DFT results

[r²SCAN] aluminum nitride, Ag_Al, spin-polarized, total moment 3 μB at charge state +1 and 2 μB at charge state 0: ΔQ in the one-dimensional configuration coordinate diagram (+1/0) = 1.12 amu^½ Å, largest shift in atomic position between the relaxed +1 and 0 charge states = 0.07 Å
[HISS] monoclinic zirconium oxide in No. 14, Pt_Zr, spin-polarized, total moment 0 μB at charge state -2 and 1 μB at charge state -3 (remark: one charge is never the lowest (negative U)): ΔQ in the one-dimensional configuration coordinate diagram (-2/-3) = 2.49 amu^½ Å, largest shift in atomic position between the relaxed -2 and -3 charge states = 0.32 Å
[r²SCAN] gallium(III) nitride, Be_Ga-V_Ga, total magnetic moment 3 μB for q = -1 and 2 μB for q = -2, metastable configuration at q = -2 (remark: the spin is unsure): ΔQ in the one-dimensional configuration coordinate diagram (-1/-2) = 1.32 amu^½ Å, largest shift in atomic position between the relaxed -1 and -2 charge states = 0.08 Å
[HSE06] interstitial oxygen near the 4H-SiC(11-20)/SiO2 interface, z = 1.0 Å into a-SiO2 (z = 0 at interface 2), nearest bonded atoms 2 Si at q = +2 and 2 Si at q = -2 (remark: one site in one model; its rebonding leaves an atom further out short of a bond; this method missed its lab check; includes rebonding): ΔQ = (Σ m_i ΔR_i²)^½ between charge states 0 and -2 = 14.2 amu^½ Å
[DD-r²SCAN] anatase titania, N_O, total magnetic moment 1 μB for q = +6 and 0 μB for q = +5, metastable configuration at q = +6 (remark: it has rearranged away from the named sites; one charge is never the lowest (negative U); an unsure charge correction): ΔQ in the one-dimensional configuration coordinate diagram (+6/+5) = 2.28 amu^½ Å, largest shift in atomic position between the relaxed +6 and +5 charge states = 0.18 Å
[HISS] cubic BAs in F-43m, vacancy of As, net spin 0 μB at charge +1 and 1 μB at charge 0 (remark: the same atoms are lower as another defect): ΔQ in the one-dimensional configuration coordinate diagram (+1/0) = 0.82 amu^½ Å, largest shift in atomic position between the relaxed +1 and 0 charge states = 0.05 Å
[HISS] HfSiO4 in I41/amd, N on O's site, net spin 2 μB at charge +3 and 1 μB at charge +2, in a metastable form at charge +2 (remark: one charge is never the lowest (negative U); the same atoms are lower as another defect; the spin is unsure): ΔQ in the one-dimensional configuration coordinate diagram (+3/+2) = 3.89 amu^½ Å, largest shift in atomic position between the relaxed +3 and +2 charge states = 0.57 Å
[HSE06] HfZrO4 in Pc, Sc on Hf's site next to interstitial H, net spin 0 μB at charge 0 and 1 μB at charge -1 (remark: one charge is never the lowest (negative U)): ΔQ in the one-dimensional configuration coordinate diagram (0/-1) = 1.89 amu^½ Å, largest shift in atomic position between the relaxed 0 and -1 charge states = 0.35 Å
[HSE06] zinc-blende ZnS in F-43m, vacancy of S, net spin 0 μB at charge +2 and 1 μB at charge +1 (remark: one charge is never the lowest (negative U)): ΔQ in the one-dimensional configuration coordinate diagram (+2/+1) = 7.41 amu^½ Å, largest shift in atomic position between the relaxed +2 and +1 charge states = 0.45 Å
[HSE06] Ge vacancy near the SiO2/strained Si0.75Ge0.25(001) interface (in-plane lattice parameter of Si), depth in Si0.75Ge0.25 = 2.1 Å relative to interface 1, first-shell neighbours 1×Ge, 3×Si (remark: one site in one model; the defect moves or rebonds away from this site; includes a wider rearrangement of the stack; its rebonding leaves an atom further out short of a bond; this method missed its lab check): ΔQ = (Σ m_i ΔR_i²)^½ between charge states 0 and -1 = 3.3 amu^½ Å
[HISS] baddeleyite-type hafnium dioxide, V_Hf-V_O, 3-coordinate O site, mean O–Hf bond length 2.08 Å, spin-only moments 0 μB (charge -2) and 1 μB (charge -3), charge -2 in a higher-lying local minimum: ΔQ in the one-dimensional configuration coordinate diagram (-2/-3) = 3.56 amu^½ Å, largest shift in atomic position between the relaxed -2 and -3 charge states = 0.18 Å
[HSE06] gallium(III) arsenide, Pd_Ga, spin-polarized, total moment 2 μB at charge state -1 and 1 μB at charge state -2 (remark: the spin is unsure): ΔQ in the one-dimensional configuration coordinate diagram (-1/-2) = 3.20 amu^½ Å, largest shift in atomic position between the relaxed -1 and -2 charge states = 0.12 Å
[HISS] beta-silicon nitride in No. 176, Mg_Si-Si_N, 3-coordinate N site, mean N–Si bond length 1.73 Å, spin-only moments 1 μB (charge +2) and 0 μB (charge +1), charge +2 in a higher-lying local minimum: ΔQ in the one-dimensional configuration coordinate diagram (+2/+1) = 1.75 amu^½ Å, largest shift in atomic position between the relaxed +2 and +1 charge states = 0.23 Å
[HSE06] near-interface H_i at the GaN(1-100)/SiO2 interface, 3.3 Å inside a-SiO2 from interface 1, coordinated by 1 O (q = +1) or 1 Si (q = -1) (remark: one site in one model; its depth differs with its charge; this method missed its lab check; includes rebonding): ΔQ = (Σ m_i ΔR_i²)^½ between charge states +1 and -1 = 7.6 amu^½ Å
[HSE06] MgO in Fm-3m, interstitial O, net spin 1 μB at charge +1 and 0 μB at charge 0: ΔQ in the one-dimensional configuration coordinate diagram (+1/0) = 1.53 amu^½ Å, largest shift in atomic position between the relaxed +1 and 0 charge states = 0.18 Å
[r²SCAN] alpha-quartz silicon dioxide in No. 154, Hf_Si-F_i, total magnetic moment 1 μB for q = 0 and 0 μB for q = -1, metastable configuration at q = 0: ΔQ in the one-dimensional configuration coordinate diagram (0/-1) = 3.56 amu^½ Å, largest shift in atomic position between the relaxed 0 and -1 charge states = 0.38 Å
[HSE06] 3C-silicon carbide, Ir_Si, spin-polarized, total moment 0 μB at charge state +1 and 1 μB at charge state 0: ΔQ in the one-dimensional configuration coordinate diagram (+1/0) = 0.70 amu^½ Å, largest shift in atomic position between the relaxed +1 and 0 charge states = 0.06 Å
[HISS] hexagonal lanthanum(III) oxide in No. 164, Co_La, total magnetic moment 3 μB for q = -1 and 2 μB for q = -2, metastable configuration at q = -2 (remark: it has rearranged away from the named sites): ΔQ in the one-dimensional configuration coordinate diagram (-1/-2) = 6.86 amu^½ Å, largest shift in atomic position between the relaxed -1 and -2 charge states = 0.77 Å
[HISS] alpha-Al2O3 in R-3c, Mg on Al's site next to interstitial H, net spin 1 μB at charge +1 and 0 μB at charge 0, in a metastable form at charge +1 (remark: one charge is never the lowest (negative U)): ΔQ in the one-dimensional configuration coordinate diagram (+1/0) = 1.98 amu^½ Å, largest shift in atomic position between the relaxed +1 and 0 charge states = 0.23 Å
[HSE06] interstitial hydrogen near the Al2O3/Ge(001) heterointerface, 0.5 Å into the amorphous Al2O3 from interface 2, the lower (001) face of Ge against Al2O3, bonded to 1 O at charge +1, bonded to 1 O at charge -1 (remark: one site in one model; the H stays a proton, with its electrons on the stack's own atoms; not converged with the cell's size; this method missed its lab check; includes rebonding): ΔQ = (Σ m_i ΔR_i²)^½ between charge states +1 and -1 = 10.6 amu^½ Å
[HSE06] O vacancy near the interface between monoclinic ZrO2(001) and amorphous SiO2, ZrO2 on top, interface 2, depth 4.6 Å into a-SiO2, 2 silicon neighbors (remark: one site in one model; a metastable level; this method missed its lab check; includes rebonding): ΔQ = (Σ m_i ΔR_i²)^½ between charge states +1 and 0 = 13.5 amu^½ Å
[HSE06] beta-gallia, Au_Ga, 6-coordinate Ga site, mean Ga–O bond length 2.00 Å, spin-only moments 1 μB (charge +1) and 0 μB (charge 0): ΔQ in the one-dimensional configuration coordinate diagram (+1/0) = 2.40 amu^½ Å, largest shift in atomic position between the relaxed +1 and 0 charge states = 0.30 Å
[HSE06] V_Si near the HfO2/Si(001) interface, 1.6 Å into the Si from interface 2, the lower (001) face of Si against HfO2, at a site bonded to 4 Si (remark: one site in one model; one charge is only metastable; a nearby site is lower; a lower state of another sort isn't counted; the defect moves or rebonds away from this site; includes a wider rearrangement of the stack; not converged with the cell's size; this method missed its lab check; includes rebonding): ΔQ = (Σ m_i ΔR_i²)^½ between charge states +1 and 0 = 39.0 amu^½ Å
[HISS] aluminum arsenide, vanadium dopant on an Al site, spin-polarized, total moment 2 μB at charge state 0 and 3 μB at charge state -1: ΔQ in the one-dimensional configuration coordinate diagram (0/-1) = 2.20 amu^½ Å, largest shift in atomic position between the relaxed 0 and -1 charge states = 0.18 Å